Mo (Im-3m), Mn-C pair (Mn on Mo's site and interstitial C), 108-site supercell by DFT-r2SCAN → distance between the manganese and carbon atoms in the most energetically favorable arrangement found 1.85 Å
product complex of the gas-phase protolysis MnCp2 + CH3OH → Mn(CH3O)Cp + CpH, sextet by ωB97X-D3(BJ) → distance between the Mn and C atoms whose bond is broken in the reaction 2.70 Å, Mayer bond order for the manganese–carbon bond that undergoes cleavage in the reaction 0.39, distance between the H and O atoms whose bond is broken in the reaction 2.21 Å, Mayer bond order for the hydrogen–oxygen bond that undergoes cleavage in the reaction 0.02, r_Mn–O (bond formed during the reaction) 1.88 Å, Mn-O Mayer bond order (bond formed by the reaction) 0.75